Computed values

Q: What does r2SCAN+rVV10 give for a Br atom (in Br3Ti; bonded to Ti; accepting an H bond from O) of the adsorbed product of the step O-H* + TiBr4 → O-TiBr3* + HBr on (001)-oriented anatase TiO₂ after surface hydroxylation (4.7 × 10¹⁴ terminal OH groups/cm²) (coverage 0.78 per nm²) (remark: the real surface's full reconstruction is left out; the product may have lower forms)?
A: The bond length Br-Ti is 2.36 Å, the hydrogen-bond length from H to its acceptor (accepted from O) is 2.49 Å and the height above the adsorbate-free surface's top heavy atom is 2.4 Å.

Q: What does DFT-r2SCAN give for an O atom (bonded to 3 In and 1 Ga; 2.95 Å from the defect) at an O vacancy holding one H (charge -1; as H on metal; the missing O was bonded to 3 Ga; nearest metals Ga at 1.7 Å, Ga at 2.0 Å, Ga at 2.2 Å, Ga at 3.0 Å and Zn at 3.3 Å) in a-InGaZnO₄ cooled at a rate of 3 × 10¹² K/s (remark: not checked against measurements; a learned potential made the glass; metals trap two of the electrons, and in HSE06 such forms are almost never as stable as charge +1; without the cell's charged background, about 0.2 eV higher per unit of positive charge; with the core hole its sign may differ)?
A: The initial-state O 1s binding-energy shift (relative to its element's mean in the defect-free film) is 0.65 eV and the initial-state O 1s binding-energy shift (relative to the same atom without the defect) is -0.22 eV.

Q: What does DFT-HSE06 give for a pair made of chlorine at the selenium position and nitrogen at the selenium position in 2H-WSe₂ (2H polytype, at the measured lattice, charge 0, C3v symmetry, local vibrational mode: the 3rd highest of 3, mostly of atoms other than the defect's N and Cl, in a phonon gap) (remark: its lab check passed, but had no case like this)?
A: The harmonic wavenumber is 174 cm-1.

Task: estimate the DFT-PBEsol result for RuO₂ in P4₂/mnm (rutile-type structure, in shear on (010) along [001], other stresses relaxed) (remark: the same calculation in r2SCAN missed its lab check; in r2SCAN an instability sets in before the peak; the crystal gives way abruptly).
Answer: ideal shear strength (first peak of the true stress) 28.0 GPa

Task: estimate the transition-state theory on rev-vdW-DF2//r2SCAN+rVV10 result for the ligand transfer O* + SO2Cl2 → O-SO2Cl* + Cl*, which hands Cl to a top Sc atom (originally bonded to 5 O) on clean Sc₂O₃(111) slab with the bixbyite structure (1.67 nm² cell) (remark: not checked against measurements; the ligand ends on another atom).
Answer: log10 of the rate of crossing the barrier in s⁻¹ (from the gas at 1 Torr, per free site, 150 °C) 1.1, log10 of the rate of crossing the barrier in s⁻¹ (from the gas at 1 Torr, per free site, 250 °C) 0.9, log10 of the rate of crossing the barrier in s⁻¹ (from the gas at 1 Torr, per free site, 350 °C) 0.8, log10 of the rate constant of crossing the barrier in s⁻¹ (from the adsorbed state, 150 °C) 5.1, log10 of the rate constant of crossing the barrier in s⁻¹ (from the adsorbed state, 250 °C) 6.4 and log10 of the rate constant of crossing the barrier in s⁻¹ (from the adsorbed state, 350 °C) 7.3

Task: estimate the HSE06 ΔSCF on r2SCAN+rVV10 geometries result for a Si atom (in C6H18N3Si; bonded to 3 N, and to N of the surface) of the adsorbed product of the step N-H* + SiH(NMe2)3 → N-Si(NMe2)3* + H2 on β-Si₃N₄(0001) termination carrying 6.0 NH₂ + 6.0 NH per nm² (coverage 0.67 per nm²) (remark: not checked against measurements; the product may have lower forms).
Answer: core-level Si 2p3/2 binding-energy shift (relative to Si bonded to H and 3 N in gaseous SiH(NMe2)3) -0.94 eV

Q: What does DFT-r2SCAN give for a free-standing 0.87 nm diameter [100] nanowire of Ru2Si in Pnma (24 atoms per repeat, as Ru16Si8) (remark: this method missed its lab check on elements' work functions; partly reconstructed from the ideal cut)?
A: The work function is 4.59 eV.

Task: estimate the DD-r2SCAN result for a missing selenium atom in ZnSe (net spin 0 μB at charge +2 and 1 μB at charge +1) (remark: one charge is never the lowest (negative U); one vibration describes it poorly; from an extrapolated curve; such barriers missed their lab check, and real ones can be far lower).
Answer: classical capture barrier from the configuration-coordinate curves (electron capture at charge +2) 0.00 eV, Marcus capture barrier (electron capture at charge +2) 0.01 eV, classical capture barrier from the configuration-coordinate curves (hole capture at charge +1) 0.23 eV and Marcus capture barrier (hole capture at charge +1) 0.32 eV

Task: estimate the DFT-HSE06 result for N on O's site next to a vacancy of Zn in wurtzite ZnO in P63mc (net spin 1 μB at charge +2 and 2 μB at charge +1) (remark: one charge is never the lowest (negative U); the same atoms are lower as another defect; it has rearranged away from the named sites).
Answer: transition level above valence band (+2/+1) 1.49 eV and transition level below conduction band (+2/+1) 1.06 eV

Task: estimate the r2SCAN+rVV10 result for a gain peak (mostly the antisymmetric deformation of CH3 bonded to N; the lower in wavenumber of 2 such) in the infrared difference spectrum (after less before, reacting groups only, field normal to the surface, 20 cm-1 line width) of the step Hf(NMe2)4 → Hf(NMe2)3* + NMe2* on p(2×2) buckled-dimer reconstruction of clean Ge(100) (1.3 nm² cell) (remark: not checked against measurements; the product may have lower forms).
Answer: infrared intensity gained (per cell, as that of one line of the same height) 9.8 km/mol

Q: What does PBEsol on HSE06 geometries give for a pair made of nitrogen at the oxygen position and a copper interstitial defect in baddeleyite-type HfO₂ (charge +1, spin 1/2, on the O site with 3 Hf at a mean 2.08 Å, about C1 symmetry, nucleus: O with 1 Cu at 1.95 Å and 3 Hf at 2.15 to 2.19 Å, 1.95 Å from the atom with the most spin, mean of 2 alike)?
A: The isotropic ¹⁷O hyperfine coupling a is -42.3 MHz, the axial ¹⁷O hyperfine coupling b (A∥ = a + 2b) is -19.0 MHz, the quadrupole coupling eQVzz/h of ¹⁷O is -3.35 MHz and the net spin on the atom (in its Voronoi cell) is 0.115 electrons.

Task: estimate the DFT-r2SCAN result for the Al_Cu–Co_Cu defect pair in Cu in Fm3̄m (108-site supercell, 2.55 Å apart, on lattice sites 2.53 Å apart, sharing 4 host neighbours) (remark: a lower filling of the d orbitals may be missing).
Answer: magnetic moment of Al 0.00 μB and magnetic moment of Co 1.81 μB

Q: What does HSE06 on r2SCAN geometries give for an O atom (bonded to 3 Ga; 3.17 Å from the defect) (the higher in coupling of 2 such) at an O vacancy (charge +2; the missing O was bonded to 3 Ga; nearest metals Ga at 1.9 Å, Ga at 2.8 Å, Ga at 2.9 Å, Ga at 3.1 Å and Ga at 3.6 Å) in a-Ga-Zn-O (cation ratio Ga:Zn = 5:1) (remark: such values missed their lab check; a learned potential made the glass; includes a lasting rearrangement of the glass)?
A: The quadrupole coupling C_Q of ¹⁷O is 6.61 MHz.

Q: What does r2SCAN+rVV10 give for one He atom in non-crystalline GeSe (at one cell's lowest site, centred 2.75 Å from the nearest atom of the undisturbed glass, closest contact He to Se 2.82 Å, at rest) (remark: a learned potential made the glass)?
A: The harmonic wavenumber of the guest with the glass held still (highest mode) is 300 cm-1, the harmonic wavenumber of the guest with the glass held still (2nd highest mode) is 240 cm-1 and the harmonic wavenumber of the guest with the glass held still (3rd highest mode) is 160 cm-1.

Q: What does rev-vdW-DF2 give for SiCl₄ on Co/Si-terminated CoSi(100) with 20.5 preadsorbed Co atoms/nm² (1.17 nm² cell) (remark: this method missed its lab check on clean surfaces)?
A: The adsorption energy (negative if bound) is -0.62 eV and the change in adsorption energy from the clean surface (positive if weaker) is 0.01 eV.

Task: estimate the HSE06-D3(BJ) result for the band of the symmetric C-H stretch of CH3 bonded to Si (3 modes per cell) at the reacting site before the step O-SiMe3* + SiCl4 → O-SiCl3* + SiMe3Cl (earlier: SiMe3(NMe2) binds at O-H and loses NMe2 as HNMe2) on OH-terminated α-cristobalite SiO₂(101) with 4.9 single Si-OH groups per nm² (1.6 nm² cell) (remark: not checked against measurements).
Answer: infrared intensity (per cell, field normal to the surface) 2.3 km/mol

Q: What does binary-encounter-Bethe (BEB) theory on Hartree-Fock orbitals with an ωB97M-V threshold give for gaseous VH4 (name: vanadium tetrahydride) (remark: not checked against measurements)?
A: The electron-impact ionization rate coefficient (Maxwellian electrons, kT = 2 eV) is 1.1e-16 m³/s.

Task: estimate the HSE06 at r2SCAN's lattice result for a pair made of a hydrogen interstitial defect and an oxygen self-interstitial in A-La₂O₃ (charge +1, at a 6-fold site of O, C1 symmetry, local vibrational mode: the 3rd highest of 4, mainly a stretch of O-O) (remark: its lab check passed, but had no case like this).
Answer: harmonic wavenumber 1006 cm-1

Task: estimate the r2SCAN ΔSCF result for an O atom (of a hydroxyl; neighbours Ga at 1.86 Å (which has 4 O), Zn at 1.95 Å (4 O); H at 0.973 Å; 0.97 Å from the defect) at interstitial H (charge +1; as a hydroxyl; nearest metals Ga at 2.4 Å, Zn at 2.6 Å, Zn at 2.9 Å, Ga at 3.2 Å and Zn at 3.2 Å) in a-Ga-Zn-O (cation ratio Ga:Zn = 1:1) (remark: a learned potential made the glass; includes a lasting rearrangement of the glass; without the cell's charged background, about 0.2 eV higher per unit of positive charge).
Answer: core-level O 1s binding-energy shift (relative to its element's mean in the defect-free film) 1.78 eV

Task: estimate the PBEsol + Kubo-Greenwood result for randomly placed Al vacancies in Al3Y in P63/mmc (6.2 per 100 lattice sites, or 8% of the Al sites, atoms at rest, averaged over directions).
Answer: residual resistivity 89.3 μΩ cm and residual resistivity per defect concentration 14 μΩ cm per % of sites

Task: estimate the r2SCAN+rVV10 result for an isolated Si atom adsorbed on the basal plane of single-layer 1T-HfSe₂ (remark: may depend on the cell and k-mesh).
Answer: distance to the nearest Se atom (at its lowest site) 2.48 Å, height above the clean surface's outermost atom (at its lowest site) 1.21 Å, Bader charge (at its lowest site) 0.84 e and magnitude of its Hirshfeld spin moment (at its lowest site) 0.04 μB

Q: What does r2SCAN on HSE06 geometries give for palladium at the silicon position in 4H-SiC (4H polytype, charge +1, spin 1/2, on the hexagonal site of Si, about C3v symmetry, nucleus: Si with 4 C at 1.88 to 1.89 Å, 4.63 Å from the atom with the most spin, mean of 3 alike) (remark: the isotropic part lacks core polarization)?
A: The isotropic ²⁹Si hyperfine coupling a is -4.14 MHz and the axial ²⁹Si hyperfine coupling b (A∥ = a + 2b) is -0.76 MHz.

Task: estimate the RPBE result for a N monomer on Ag(100) (remark: not checked against measurements).
Answer: adsorption energy from the free atom (negative if bound) -2.303 eV

Task: estimate the ωB97X-D3(BJ) result for the transition state of the gas-phase ligand exchange SiHCl3 + Ga(CH3)3 → SiHCl2CH3 + Ga(CH3)2Cl (singlet path).
Answer: Si-Cl distance (breaking bond) 2.22 Å, Si-Cl Mayer bond order (breaking bond) 0.78, Ga-C distance (breaking bond) 2.27 Å, Ga-C Mayer bond order (breaking bond) 0.36, Si-C distance (forming bond) 2.07 Å and Si-C Mayer bond order (forming bond) 0.83

Task: estimate the rev-vdW-DF2 result for the reaction MoO2F2* → MoO2F* + F* on Mo(110) precovered with 10.7 F per nm² (1.12 nm² cell) (remark: the layer has a lower arrangement that the search missed; the saddle has no imaginary mode on a rigid slab; the layer rearranges into a higher form than its reference, and a lower one may exist; an earlier saddle may be higher).
Answer: Mo-F distance in the transition state (breaking bond) 2.93 Å, net Bader charge on the adsorbate in the transition state -1.93 e and zero-point correction to the forward barrier -0.01 eV

Task: estimate the rev-vdW-DF2 result for a bilayer of MoSSe (Se-Mo-S from the bottom) on MoSSe (S-Mo-Se from the bottom) sliding from AbA BcB to AbA CaC stacking (under a vertical pressure of 4 GPa, sites lettered from the bottom, anions in capitals) (remark: not checked against measurements; sensitive to the choice of valence shells).
Answer: sliding barrier 39.47 meV per unit cell, sliding barrier per area 4.375 meV/Å² and peak interlayer shear stress 1180 MPa

Task: estimate the DD-r2SCAN result for a pair made of beryllium at the gallium position and magnesium at the gallium position in GaN (net spin 0 μB at charge 0 and 1 μB at charge -1) (remark: one charge is never the lowest (negative U); the spin is unsure).
Answer: mass-weighted displacement ΔQ between the charge states (0/-1) 5.34 amu^½ Å and largest displacement of an atom between the charge states (0/-1) 0.77 Å

Q: What does ωB97X-D3(BJ) give for the transition state of the gas-phase ligand exchange SiH2Cl2 + SiH4 → SiH3Cl + SiH3Cl (singlet path)?
A: The Si-Cl distance (breaking bond) is 2.40 Å, the Si-Cl Mayer bond order (breaking bond) is 0.58, the Si-H distance (breaking bond) is 1.64 Å, the Si-H Mayer bond order (breaking bond) is 0.45, the Si-H distance (forming bond) is 1.59 Å and the Si-H Mayer bond order (forming bond) is 0.49.

Task: estimate the DFT-r2SCAN result for an O atom (bonded to 4 In; 3.40 Å from the defect) at interstitial H (charge -1; as a hydroxyl; nearest metals In at 2.6 Å, In at 2.7 Å, In at 2.7 Å, In at 2.9 Å and In at 3.5 Å) in amorphous In₂O₃ (a-In₂O₃) (remark: such values missed their lab check; a learned potential made the glass; it may ionize in a larger cell; metals trap two of the electrons, and in HSE06 such forms are almost never as stable as charge +1; includes a lasting rearrangement of the glass).
Answer: quadrupole coupling C_Q of ¹⁷O 2.85 MHz and field-gradient asymmetry η 0.86

Q: What does DFT-r2SCAN give for cubic ZnS (F-43m) with Al on 6.25% of the Zn sites (1.6×10²¹ cm⁻³) (periodic array of neutral dopants, at the undoped r2SCAN lattice, no spin-orbit coupling) (remark: not checked against measurements)?
A: The shift of the valence band edge on doping (aligned at the host's cores) is -0.132 eV, the spectral weight kept by the valence band edge is 94 %, the share of the valence band edge on Al is 0.3 %, the shift of the conduction band edge on doping (aligned at the host's cores) is -0.094 eV, the spectral weight kept by the conduction band edge is 100 % and the share of the conduction band edge on Al is 2.7 %.

Task: estimate the DFT-PBEsol result for RuSi in Pm3̄m (in shear on (110) along [1-11], other stresses relaxed) (remark: the same calculation in r2SCAN missed its lab check; in r2SCAN an instability sets in before the peak).
Answer: ideal shear strength (first peak of the true stress) 18.6 GPa

Task: estimate the PBEsol on HSE06 geometries result for a pair made of cadmium at the gallium position and a hydrogen interstitial defect in GaP (charge -1, spin 1/2, about C3v symmetry, nucleus: Ga with 4 P at 2.36 to 2.37 Å, 2.97 Å from the atom with the most spin, mean of 3 alike) (remark: this charge is never the stable one; the isotropic part lacks core polarization).
Answer: isotropic ⁶⁹Ga hyperfine coupling a 39.3 MHz and axial ⁶⁹Ga hyperfine coupling b (A∥ = a + 2b) 0.07 MHz